Simulation summary

DFT-PBEsol run on Ti3Fe4Ge6 (P21/m, monoclinic) finished: net spin moment = 0.00 Bohr magnetons per atom
DFT (r2SCAN) run on Y2Fe3CoSi4 (P4/nmm, tetragonal) (remark: the magnetic order is undecided) finished: net spin moment = 0.74 Bohr magnetons per atom
r2SCAN+rVV10 run on NiAu2As2 (P-1, triclinic) finished: net spin moment = 0.00 Bohr magnetons per atom
r2SCAN+U run on TiIrF5 (P-3m1, trigonal) finished: net spin moment = 0.00 Bohr magnetons per atom
r2SCAN+rVV10 run on BiSbSe4 (P1, triclinic) finished: net spin moment = 0.00 Bohr magnetons per atom
r2SCANh run on PdTiO4 (I41md, tetragonal) finished: net spin moment = 0.00 Bohr magnetons per atom
DFT (r2SCAN) run on YNiRuIrPdZn (P3m1) (remark: the magnetic order is undecided) finished: net spin moment = 0.01 Bohr magnetons per atom
r2SCAN+U run on CrVO4 (Cmm2, orthorhombic) finished: net spin moment = 0.00 Bohr magnetons per atom
r2SCAN+U run on Cu10Fe2Sc11ZrO25N (Pm, monoclinic) finished: net spin moment = 0.00 Bohr magnetons per atom
DFT (r2SCAN) run on TaRhZn (P63/mmc, hexagonal) finished: net spin moment = 0.00 Bohr magnetons per atom
DFT (r2SCAN) run on Al2Hf3N5 (P63/mmc, hexagonal) finished: net spin moment = 0.05 Bohr magnetons per atom
DFT (r2SCAN) run on Nb5MoBiSb (Pmm2) finished: net spin moment = 0.00 Bohr magnetons per atom
DFT (r2SCAN) run on Ga3AlO3 (P-1) finished: net spin moment = 0.00 Bohr magnetons per atom
r2SCAN+rVV10 run on K2Ge2Te3 (P213, cubic) finished: net spin moment = 0.00 Bohr magnetons per atom
DFT (r2SCAN) run on WNF (Pbam, orthorhombic) finished: net spin moment = 0.00 Bohr magnetons per atom
DFT (r2SCAN) run on WIr3Si4 (Cm, monoclinic) finished: net spin moment = 0.00 Bohr magnetons per atom